cubic Sc2IrCu (space group #225) was studied in r2SCAN (remark: metallic, and in good metals electrons carry most of the heat), where its electronic thermal conductivity LσT at 300 K (Wiedemann–Franz) equals 55 W m-1 K-1, its Pugh ratio (K/G) equals 2.83, its longitudinal speed of sound equals 4.82 km s⁻¹, its shear-wave speed cs equals 2.37 km s⁻¹, its Debye-averaged speed of sound equals 2.66 km s⁻¹, its Debye temperature equals 309 K and its lower limit of lattice thermal conductivity equals 0.81 W m-1 K-1.

tetragonal Sc2Ag3 (space group #139) was studied in r2SCAN (remark: metallic, and in good metals electrons carry most of the heat), where its electronic thermal conductivity LσT at 300 K (Wiedemann–Franz) equals 33 W m-1 K-1, its Pugh ratio (K/G) equals 2.72, its longitudinal speed of sound equals 4.41 km s⁻¹, its shear-wave speed cs equals 2.19 km s⁻¹, its Debye-averaged speed of sound equals 2.46 km s⁻¹, its Debye temperature equals 274 K and its lower limit of lattice thermal conductivity equals 0.68 W m-1 K-1.